According to r2SCAN+rVV10, bis(ethylcyclopentadienyl)ruthenium adsorbed on a full inhibitor layer of CF3COOH (bound by CF3COOH → C2O2F3* + ½ H2; 5.6 per nm²) on clean (100)-oriented TiN surface (1.78 nm² periodic slab model) has a shortest H–F distance between the molecule and an inhibitor (H in the molecule, F in the inhibitor) of 2.40 Å, a vertical distance of the precursor's Ru above the undisturbed layer's highest heavy atom of 3.6 Å and a net charge of the adsorbed molecule by Bader charge analysis of 0.31 e.